crystal, case, theory, remark, result
a-SiO2 with a surface OH coverage of 4.1 per nm², "HfCl4 adsorbed on a full inhibitor layer of benzoic acid (bound by PhCOOH + OH* → C7H5O2* + H2O; 3.4 per nm²), less one molecule per cell,, slab cell with a surface area of 1.45 nm²", transition-state theory on optB88-vdW//r2SCAN+rVV10, not checked against measurements; one patch of a glass that a learned potential made; the slab has a lower form; with estimated vibrations, Arrhenius parameter Ea of molecular desorption at 250 °C 1.57 eV; log10 of the rate constant for non-dissociative desorption in s⁻¹ at 150 °C -0.4; log10 of the rate constant for non-dissociative desorption in s⁻¹ at 250 °C 3.2; log10 of the rate constant for non-dissociative desorption in s⁻¹ at 350 °C 5.6
a-HfO2 with a surface OH coverage of 6.7 per nm², "reaction O-H* + HfCl4 → O-HfCl3* + HCl at a full inhibitor layer of phenylphosphonic acid (bound by PhPO3H2 + OH* → PC6H5O3* + H* + H2O; 3.3 per nm²), less one molecule per cell,, supercell area 1.19 nm², p_gas = 10 Pa", transition-state theory on rev-vdW-DF2//r2SCAN+rVV10, "not checked against measurements; from a constrained structure, not a true saddle; one patch of a glass that a learned potential made; the true top may be higher; with estimated vibrations", "log10 of the first-order rate constant for reaction of the adsorbed species, in s⁻¹, at 250 °C 2.4"
clean TiN(100) surface, "reaction [C5H7O2]* + Ru(cymene)(chd) → [C5H7O2]Ru(cymene)* + chd (Ru(cymene)(chd) = (1,3-cyclohexadiene)(p-cymene)ruthenium) at a full inhibitor layer of acetylacetone (enol) (bound by Hacac → C5H7O2* + ½ H2; 3.4 per nm²), less one molecule per cell,, slab cell with a surface area of 1.78 nm²", r2SCAN+rVV10, "not checked against measurements; a higher saddle may lie on the way; from a constrained structure, not a true saddle", energy of the transition state with respect to the separated reactants 2.20 eV
pristine Ru(0001), "dicobalt hexacarbonyl tert-butylacetylene adsorbed on a full inhibitor layer of aniline (bound by aniline → C6H6N* + ½ H2; 1.9 per nm²), slab cell with a surface area of 1.57 nm²", transition-state theory on optB88-vdW//r2SCAN+rVV10, not checked against measurements; with estimated vibrations, Arrhenius parameter Ea of molecular desorption at 250 °C 1.18 eV; log10 of the rate constant for non-dissociative desorption in s⁻¹ at 150 °C 4.9; log10 of the rate constant for non-dissociative desorption in s⁻¹ at 250 °C 7.6; log10 of the rate constant for non-dissociative desorption in s⁻¹ at 350 °C 9.4